With r²SCAN, we obtain for the (111) surface of LuNi2O4 (Fd-3m) (ending in half a plane of O over O) an E_vac − E_F of 6.97 eV.